orthorhombic BaLa2GeN4 [Cmcm, no. 63] by r²SCAN -> electron effective mass along [100] 0.25 m_e, me* along b 0.70 m_e, effective electron mass in the c direction 1.4 m_e
tetragonal Na2LiCoF6 [I4/m, no. 87] by r²SCAN+U -> me* in the ab plane 8.7 m_e, effective electron mass in the c direction 6.2 m_e
monoclinic Rb2Nd(NO3)5·4H2O [Cc, no. 9] by r²SCAN -> electron m* at 5° relative to [10−1] 42 m_e
LiHoS2 [R-3m] by r²SCAN -> me* in the ab plane 0.43 m_e, effective electron mass in the c direction 0.55 m_e
Bi2ZnO4 [C2/m] by r²SCAN+rVV10 -> me* along b 0.34 m_e, electron mass 14° off the a-axis 0.52 m_e, electron effective mass along a direction 14° from the reciprocal axis c* 1.1 m_e
monoclinic CsSbCl6 [C2/c, no. 15] by r²SCAN+rVV10 -> electron mass in a direction 4° away from the perpendicular to the b–c plane 1.5 m_e, me* along b 3.4 m_e, effective mass of electrons at an angle of 4° to the crystallographic c axis 4.2 m_e
monoclinic SnSi2O6 [C2/c, no. 15] by r²SCAN -> electron mass 3° off the a-axis 0.45 m_e, me* along b 0.50 m_e, electron effective mass along a direction 3° from the reciprocal axis c* 0.58 m_e
triclinic BaGa2GeS6 [P1, no. 1] by r²SCAN -> electron m* at 23° relative to [111] 0.62 m_e, electron m* at 17° relative to [11−1] 1.7 m_e, electron m* at 16° relative to [1−10] 3.3 m_e
tetragonal Ba4ZnTiTa2O12 [I41/amd, no. 141] by r²SCAN -> me* in the ab plane 1.6 m_e, effective electron mass in the c direction 3.4 m_e
rhombohedral KIO3 [R3m] by r²SCAN -> me* in the ab plane 0.51 m_e, effective electron mass in the c direction 0.52 m_e
rhombohedral RbNbF6 [R-3, no. 148] by r²SCAN -> me* in the ab plane 25 m_e, effective electron mass in the c direction 27 m_e
BaLuCo4O7 [Pna21] by r²SCAN+U -> electron effective mass along [100] 17 m_e, me* along b 21 m_e, effective electron mass in the c direction 25 m_e
tetragonal Ca3Ta2O8 [I41/a, no. 88] by r²SCAN -> me* in the ab plane 12 m_e, effective electron mass in the c direction 5.8 m_e
NaSrCuS2 [P2/c] by r²SCAN -> electron m* at 10° relative to [101] 0.33 m_e, me* along b 0.40 m_e, electron m* at 4° relative to [10−1] 1.3 m_e
MgMnTeO6 [P312] by r²SCAN+U -> me* in the ab plane 2.8 m_e, effective electron mass in the c direction 2.5 m_e
InGaUCl6 [P-31c] by r²SCAN+U -> me* in the ab plane 47 m_e, effective electron mass in the c direction 25 m_e
Ni4Ta2O9 [P-3c1] by r²SCAN+U -> me* in the ab plane 11 m_e, effective electron mass in the c direction 15 m_e
CeMg4N4 [C2/m] by r²SCAN -> me* along b 4.8 m_e, electron effective mass along a direction 4° from the reciprocal axis c* 8.7 m_e, electron mass 4° off the a-axis 14 m_e
C12H24CdCl6N4O2 [P-1] by r²SCAN+rVV10 -> effective mass of electrons at an angle of 2° to the crystallographic b axis 26 m_e
monoclinic MgSiSe3 [P21/c, no. 14] by r²SCAN+rVV10 -> electron effective mass along a direction 10° from the reciprocal axis c* 0.40 m_e, me* along b 1.8 m_e, electron mass 10° off the a-axis 2.0 m_e
C17H20ClN [P21] by r²SCAN+rVV10 -> me* along b 3.1 m_e, electron effective mass along a direction 13° from the reciprocal axis c* 3.2 m_e, electron mass 13° off the a-axis 8.5 m_e
monoclinic C18H12N6O4Zn [C2, no. 5] by r²SCAN+rVV10 -> me* along b 6.3 m_e, electron mass in a direction 5° away from the perpendicular to the b–c plane 8.7 m_e, effective mass of electrons at an angle of 5° to the crystallographic c axis 13 m_e
rhombohedral LiTl2Rh3F12 [R-3m, no. 166] by r²SCAN -> me* in the ab plane 4.8 m_e
orthorhombic PaO2Cl [Cmcm, no. 63] by r²SCAN+rVV10 -> effective electron mass in the c direction 8.1 m_e, electron effective mass along [100] 15 m_e